formula	case	theory	remark	vertical level above valence band of In0.5Ga0.5As (charge -2 to -1) [eV]	relaxation energy after the vertical transition (charge -2 to -1) [eV]	mass-weighted displacement ΔQ between the charge states (-1/-2) [amu^½ Å]
an As vacancy near the interface of Al2O3 on As-terminated In0.5Ga0.5As(001)	9.7 Å into the In0.5Ga0.5As from interface 1, the upper As-terminated (001) face of In0.5Ga0.5As against Al2O3, at a site bonded to 2 Ga + 2 In	HSE06 hybrid DFT	one site in one model; one charge is only metastable; not converged with the cell's size; this method missed its lab check; includes rebonding	0.59	0.55	9.5